Calculated properties

SrCaSn2Te2S2 (P2/m)
functional: r2SCAN
remark: doubtful: the cell and its end members may not have kept one structure
energy of mixing from SrCaSn2Te4 and SrCaSn2S4 in the P2/m structure: 115.6 meV/atom